## Rb2CaThS4 (P2/m, monoclinic)
MACE-MPA-0 (machine-learned potential) results
bulk elastic modulus: 35 GPa

## lanthanum hafnate (La2Hf2O7) (C2/m, monoclinic)
LDA+U results
conduction-band effective mass: 0.51 m_e

## lead sesquioxide (Pb2O3) (P2_1/c, monoclinic), at 4 GPa
HSE06 results
theoretical direct band gap: 2.192 eV

## half-Heusler TiPtGe (F-43m, cubic), +2% uniaxial strain along [001]
PBEsol results
lowest ω_opt(Γ) (< 0 if imaginary): 194.4 cm^-1

## La2RhTe (R-3m, rhombohedral)
PBEsol results
stiffness matrix element C13: 51.38 GPa
stiffness matrix element C33: 103.6 GPa
stiffness matrix element C44: 32.32 GPa
Hill-averaged Poisson ratio: 0.319
longitudinal acoustic velocity (polycrystalline average): 3.753 km s⁻¹
speed of sound (shear waves, polycrystal): 1.934 km s⁻¹

## In2Ga2P3Sb (R3m)
AM05 results
D(E) averaged from about 0.2 eV below to about 0.2 eV above E_F: 0.030 states/eV per atom

## In2GaP2Sb (I-4m2, tetragonal), at 0.5 GPa
r2SCAN results
lowest ω_opt(Γ) (< 0 if imaginary): 43.04 cm^-1
mean κ_lat (T = 300 K): 12.14 W/(m K)
300 K lattice thermal conductivity (LTC) transverse to the c axis: 14.21 W/(m K)
orientation-averaged phonon thermal conductivity at room temperature for isotopically pure material: 12.25 W/(m K)

## Mn3Fe2NiAl6 (Cmmm, orthorhombic)
PBEsol results
ρ: 5.731 g cm⁻³
mean nearest-neighbour distance: 2.460 angstrom
unit-cell parameter a: 3.988 angstrom
lattice constant b: 11.97 angstrom
unit-cell parameter c: 6.034 angstrom
mean separation ⟨d⟩ between iron and its 8 closest neighbors: 2.438 angstrom

## lutetium monosilicide (LuSi) (Cmcm, orthorhombic), on the lattice of HfSi
HISS results
theoretical band gap E_g: 0.00 eV
lab value: unstrained LuSi (Cmcm): band gap 0 eV (metallic, no gap)

## CaLa2Ir (R3m)
optB88-vdW results
remark: without LO-TO splitting
highest optical phonon frequency at Γ: 141 cm^-1

## stannite Cu2CdSiTe4 (I-42m, tetragonal), +3% biaxial strain in the (110) plane
PBEsol results
energy difference ΔE with respect to the unstrained lattice: 14.88 meV atom⁻¹
mean in-plane normal stress in the tension-positive convention: 2.839 GPa

## AlGa2As2Sb (P3m1, trigonal)
WC results
E_form: -0.23 eV/atom

## LuRu2Ga2B (P4/mmm, tetragonal)
LDA results
V/N: 14.7 Å³/atom

## MnCo5As (P4/mmm, tetragonal)
PBEsol results
remark: doubtful; without LO-TO splitting
highest optical phonon frequency at Γ: 321 cm^-1

## MgPtIn (F-43m, cubic)
HSE06 results
lowest ω_opt(Γ) (< 0 if imaginary): 137.3 cm^-1

## Hg7S4Se3 (R3m, rhombohedral)
r2SCAN results
remark: without LO-TO splitting
highest optical phonon frequency at Γ: 272 cm^-1